Calculated properties

At the one-shot HSE06 on r²SCAN+rVV10 orbitals and geometries level, an isolated TiO2(112) slab of 6 cation layers cleaved from bulk anatase (I41/amd) (surface excess of 1 O per 29 Å² on each side, as peroxo species) (remark: not checked against measurements; these methods wrongly put other TiO2 phases below rutile) shows an energy relative to bulk rutile (P42/mnm) and isolated O2 at 0 K of 266.5 meV per cation and a bulk energy of the corresponding polymorph with respect to rutile (P42/mnm) of -90.5 meV per cation.